DFT results

Sr5O4Se in C2/m | MACE-MPA-0 (machine-learned potential) | formation energy -2.58 eV atom⁻¹
Co2NiCu in P21/m | hybrid DFT (HSE06) (remark: doubtful) | average volume per atom 11.9 A^3/atom